Computed values

Ni3Ga3Pb (P-3m1, trigonal)
functional: r2SCAN
total magnetic moment per atom: 0.0 μB/atom